Simulation summary

Al5AsN2PSb [Cm] was studied in OFR2 (remark: doubtful: it includes the strain energy of another functional's geometry), where its energy of mixing from Al5N2PAs2 and Al5N2PSb2 in the Imm2 structure equals 18.27 meV/atom.
Within PBEsol, the (010) surface of Au2Cu13 [P-1] (10.8 Å film) is found to have a work function of 4.69 eV.
Within PBEsol, a Hf dopant on a Zr site (Hf_Zr) (site 1 of 3) in C5NbZr5 [C2/m] (1 in 15) (remark: doubtful: it relaxed to a cell whose proportions differ from the given one's by over 8%) is found to have a substitution energy of -0.05 eV.
Within r2SCAN+rVV10, Cu substituting for Ni in NiRhF6 [R-3] (1 in 4) is found to have a net spin moment of the cell of 11 μB and a largest spin moment on one atom of 1.830 μB.
Within HSE06, Cl substituting for O (site 2 of 4) in KIO3 [R3] (1 in 24) is found to have a calculated gap between filled and empty levels of 0.000 eV.
Within HSE06, the (010) surface of In2Ga3As3Sb2 [Cm] (4.2 Å film) is found to have an ionization energy of 5.40 eV.
Within r2SCAN+D3(BJ)-ATM, a CdF6MgRb2(110) slab [Fm-3m] (6.0 Å film) is found to have an electron affinity of 3.62 eV.
CoMo2NiTi4 [I4/mmm] was studied in r2SCAN, where its energy of formation equals -0.22 eV/atom.
Within HSE06, a MoNbW2(110) slab [Fm-3m] (4.5 Å film) is found to have a work function of 4.46 eV.
A neutral vacant Ta site (Va_Ta) (site 2 of 5) in ordered Ta1.25Nb0.75C [Cm] (36-atom cell, from the pure elements) was studied in MS-PBEl (remark: doubtful: it includes the strain energy of another functional's geometry), where its defect formation energy equals 5.23 eV.
Nb substituting for Al in wurtzite AlN [P63mc] (1 in 24) was studied in r2SCAN+D3(BJ)-ATM (remark: doubtful: differences from other cells or methods may come from unequal k-meshes, smearings or other settings), where its largest spin moment on one atom equals 0.968 μB.
Within PBEsol, a NbO4W(110) slab [I4_1md] (4.9 Å film) is found to have a density of states within about 0.2 eV of the Fermi level of 0.172 states/eV per atom.
a Ni2RuSi4W2(11-20) slab [P3m1] (3.9 Å film) was studied in HISS (remark: doubtful: the average over energy may be far from the value at the Fermi level itself, and can even change the other way), where its density of states within about 0.2 eV of the Fermi level equals 0.315 states/eV per atom.
Within HSE06, an AgCuLa(001) slab [C2/m] (11.5 Å film) is found to have a calculated band gap of 0.00 eV.
Within HSE06, the (110) surface of MnCo2Ga8 [Cmmm] (19.2 Å film) is found to have a net moment of 0.41 μB/atom.
Within rVV10, Hf2TiS5Se [Cm] is found to have a volume of 22.3 Å³/atom.